First-principles data

According to mBEEF, Cl_{S} (site 3 of 4) in PbSn3S4 (space group Pm) (substituted fraction x = 1/16) has a calculated widest band gap in the vicinity of the Fermi level of 0.624 eV and a calculated HOMO-LUMO energy gap ΔE_HL of 0.000 eV.
At the r2SCAN level, Ba2PtAs2 (space group C2/m) shows an average volume per atom of 29.0 Å^3/atom.
According to r2SCAN, S_{Cl} in a sheet of lithium hexachlorohafnate (Li2HfCl6) (substituted fraction x = 1/24) has an electron affinity of 6.43 eV.
According to PBEsol, Ga3NAsSb (space group Cm) has a θ_D from the mean sound velocity of 326.8 K.
According to TM, TaNbRu4Co2 (space group Pmm2) has a density of states within about 0.4 eV of the Fermi energy of 1.093 states/eV per atom.
At the PBEsol level, filled skutterudite PrRu4P12 shows a density of states within about 0.4 eV of the Fermi energy of 0.541 states/eV per atom, a spin polarization near the Fermi level of 64.83 % and a largest local spin magnetic moment μ_spin of 1.796 μ_B.
According to PBEsol, La2Rh2In (space group P4/mbm) has a density of states within about 0.4 eV of the Fermi energy of 0.646 states/eV per atom.
According to r²SCAN+SOC, the (010) surface of La6GeSe5 (space group C2/m) (19.3 Å film) (remark: doubtful: it includes the strain energy of another functional's geometry) has a surface formation energy of 0.86 J m-2.
According to r²SCAN+rVV10, H2CuSe2O6 (space group P2_1/c) (remark: not the ground state) has a largest local spin magnetic moment μ_spin of 0.704 μ_B.
According to r2SCAN, MgZnSSe (space group R3m) has a formation energy from the elements of -1.24 eV/atom.
According to HSE06, a (101)-oriented Zr4ZnGa surface (space group P4/mcc) (d_slab = 8.2 Å) has a density of states within about 0.2 eV of the Fermi energy of 0.820 states/eV per atom.
According to r²SCAN+SOC, a (10-10)-oriented YPd2Sn surface (space group P6_3/mmc) (d_slab = 3.9 Å) (remark: doubtful) has a density of states within about 0.2 eV of the Fermi energy of 0.565 states/eV per atom.